First-principles data

Within r2SCAN, the (110) surface of CoN (F-43m) (no spin) is found to have a work function of 5.09 eV. Within r2SCAN, the (310) surface of PbLa3I3 (I4132) is found to have a work function of 2.90 eV. Within r2SCAN, the (0001) surface of Ag3Au3In (P63/m) is found to have a work function of 4.77 eV. The (001) surface of CaGaP (Pnma) was studied in r2SCAN+rVV10, where its work function equals 4.05 eV.